Computed values

| Formula | Symmetry | System | Theory | Remark | Result |
|---|---|---|---|---|---|
| tetragonal CuTl$_{3}$Sb$_{2}$Te$_{2}$ | P-4m2 | in the CuIn$_{3}$Sb$_{2}$Te$_{2}$ lattice | r²SCAN | - | mean NN distance 2.733 angstrom; ⟨d$_{NN}$⟩ (Tl site, 4-fold coordination) 2.846 angstrom |
| orthorhombic ordered Mg$_{0.25}$Cd$_{0.75}$As$_{2}$ | C222 | - | r²SCAN | - | hole effective mass (harmonic mean over directions) 0.232 m_0; VRH shear modulus G 21.60 GPa; VRH Young's modulus 55.79 GPa; maximum phonon frequency at Γ (simulation cell) 280.2 cm⁻¹; ΔH$_{mix}$ relative to CdAs$_{2}$ (I4122) and MgAs$_{2}$ (I4122) 1.124 meV atom⁻¹; Poisson's ratio (Voigt–Reuss–Hill average) 0.291 |
| triclinic PCl$_{2}$Br | P1 | - | G0W0+BSE | - | binding energy of the first direct exciton 0.933 eV; energy of the lowest optically active exciton 3.507 eV; index of refraction at 589 nm (excitons included) 2.006 |
| Ta3W6NbMo2 | Immm | - | PET-OMat-S (machine-learned potential) | - | cell volume per atom 17 A^3/atom |
| Na2AgCl3 | Immm | - | LDA | doubtful: it includes the strain energy of another functional's geometry | ΔH$_{f}$ -1.5 eV/atom |
| monoclinic La$_{3}$Tl$_{3}$Se$_{2}$STe$_{3}$ | Cm | - | PET-OMat-S (machine-learned potential) | - | cell volume per atom 35 A^3/atom |
| SrPd2SiAs | I4mm | - | r²SCAN | - | density of states N(E) averaged over approximately E$_{F}$ ± 0.2 eV 0.434 states/eV per atom |
| tetragonal Ag$_{2}$NiAl$_{3}$ | P4/mmm | in the Rh$_{2}$NiAl$_{3}$ lattice | r²SCAN+rVV10 | - | calculated bandgap 0.0 eV |
| Ba2SH2 | P-3m1 | at 1.5 GPa | r²SCAN | - | lattice parameter along the a axis 4.453 angstrom; c-axis lattice parameter 7.262 angstrom; ρ$_{calc}$ 4.111 g/cm³; mean NN distance 2.774 angstrom; shortest Ba nearest-neighbour distance 2.678 angstrom; d$_{max}$ from Ba to its first coordination shell 2.729 angstrom |
| AgIn2 | P4/mmm | - | HSE06 | - | density of states N(E) averaged over approximately E$_{F}$ ± 0.2 eV 0.273 states/eV per atom |
| trigonal Ge$_{3}$Ga$_{3}$Sb$_{3}$Se$_{2}$S | P31m | - | vdW-DF3-opt2 | doubtful: the k-points may have missed a band edge, or a crossing of bands | calculated bandgap 0.3 eV |
| In5As3Sb2 | R3m | - | PET-MAD-S 1.6+D3(BJ) (machine-learned potential) | without LO-TO splitting | highest-frequency Γ mode without LO–TO splitting 222 cm⁻¹ |
| SrCu | R-3m | - | rSCAN | - | cell volume per atom 31 A^3/atom |
| cubic Hf$_{3}$Au | Pm-3n | - | BEEF-vdW | - | density of states N(E) averaged over approximately E$_{F}$ ± 0.4 eV 1.021 states/eV per atom |
| triclinic AsCl$_{2}$Br | P1 | - | rVV10 | - | calculated bandgap 2.3 eV |
| Ti3HfCu2 | P4/mmm | - | PET-OMat-S (machine-learned potential) | - | cell volume per atom 16 A^3/atom |
| rhombohedral ordered In$_{0.5}$Ga$_{0.5}$S | R3m | (0001) in-plane biaxial strain of -2% | r²SCAN+D3(BJ) | - | energy difference ΔE with respect to the unstrained lattice 7.936 meV atom⁻¹; half-trace of the in-plane stress tensor (compression negative) -2.661 GPa |
| orthorhombic PtAg | Pmmn | - | PBEsol | - | cell volume per atom 16 A^3/atom |
| tetragonal Ag$_{4}$S$_{3}$ | I4$_{1}$/amd | - | PBEsol | - | density of states N(E) averaged over approximately E$_{F}$ ± 0.4 eV 0.385 states/eV per atom; elastic stiffness coefficient c$_{11}$ 63.58 GPa; elastic stiffness coefficient c$_{12}$ 39.64 GPa; elastic stiffness coefficient c$_{13}$ 64.22 GPa; elastic stiffness coefficient c$_{33}$ 120.0 GPa; elastic stiffness coefficient c$_{44}$ -3.56 GPa |
| tetragonal Ca$_{2}$Zn | I4/mcm | - | HSE06 | doubtful | density of states N(E) averaged over approximately E$_{F}$ ± 0.4 eV 0.655 states/eV per atom |
| MgCdSSe | R3m | -1.5% biaxial strain in the (0001) plane | r²SCAN | - | energy difference ΔE with respect to the unstrained lattice 3.758 meV atom⁻¹; half-trace of the in-plane stress tensor (compression negative) -1.477 GPa |
| hexagonal scandium monotelluride | P6$_{3}$/mmc | (0001) in-plane biaxial strain of -0.8% | PET-OMat-S (machine-learned potential) | without LO-TO splitting | highest-frequency Γ mode without LO–TO splitting 213 cm⁻¹ |
| AuCuCoSn | P3m1 | - | HSEsol | without LO-TO splitting | highest-frequency Γ mode without LO–TO splitting 276 cm⁻¹ |
| orthorhombic BaTaN$_{3}$ | Cmcm | - | r²SCAN | - | cell volume per atom 18 A^3/atom |